Within transition-state theory on optB88-vdW//r²SCAN+rVV10, the reaction Ru(tmm)(CO)3 → Ru(tmm)(CO)2* + CO (Ru(tmm)(CO)3 = tricarbonyl(trimethylenemethane)ruthenium) on disordered RuO2 layer on Ru(0001), with 3.8 OH per nm² (a model of ruthenium's native oxide) (1.57 nm² slab cell, gas phase at 10 Pa) (remark: r2SCAN+rVV10 missed its lab check on sticking probabilities; includes a change of the surface's moments; its electronic state is in doubt; one patch of a glass that a learned potential made; other bonds change too; the adsorbed molecule has a nearly broken bond; with estimated vibrations) is found to have an Arrhenius activation energy of the surface reaction starting from the adsorbed state at 250 °C of 1.05 eV and a log10 of the forward rate constant from the adsorbed state (s⁻¹) at 250 °C of 4.4. Within r²SCAN+rVV10, Cl-exchanged β-Si3N4(0001) (initially 6.0 NH2 and 6.0 NH per nm², 0.7 NH2 per nm² replaced by Cl) (lateral cell area of 1.50 nm²) is found to have a number of cleaved back bonds in the supercell of 0.0. Within r²SCAN, an In atom (neighbours O at 2.07, 2.18, 2.19, 2.19, 2.32 and 2.52 Å; nearest metal Zn at 2.98 Å; 4.1 Å from the defect) at an O vacancy (charge +1; the missing O was bonded to 1 Ga and 2 Zn; nearest metals Ga at 1.7 Å, Zn at 2.0 Å, Zn at 2.1 Å, Zn at 3.0 Å and Ga at 3.5 Å) in amorphous In-Ga-Zn oxide (In:Ga:Zn = 2:1:3) (remark: not checked against measurements; a learned potential made the glass; this method's Ga and In couplings were 30 to 70% too small in two measured radicals; the isotropic part lacks core polarization; this form is never the stable one in HSE06) is found to have a ¹¹⁵In isotropic hyperfine coupling constant of 67.2 MHz, a ¹¹⁵In hyperfine coupling tensor principal component (smallest in magnitude) of 66.2 MHz, a ¹¹⁵In HFCC (intermediate-magnitude principal component) of 66.4 MHz and a principal hyperfine parameter Aii of ¹¹⁵In (largest in magnitude) of 69.1 MHz. a MoSe2/WSe2/MoSe2 trilayer with AbA BcB CbC stacking (bottom to top) (stacking listed bottom to top, anions in uppercase, layers strained to a common in-plane lattice constant) was studied in rev-vdW-DF2 with spin-orbit coupling (remark: not checked against measurements), where its proportion of the conduction-band-edge state localised in layer 2 from the bottom equals 36 % and its proportion of the conduction-band-edge state localised in layer 3 from the bottom equals 25 %.